Simulation summary

When Ir-site W at the [1-10] symmetric tilt Σ3 (112) grain boundary in CsCl-type IrAl (0.88 nm² per solute atom) is calculated with RPBE (remark: not checked against measurements), the segregation energy from a substitutional site in bulk IrAl (negative if bound) (most stable site) is -0.12 eV.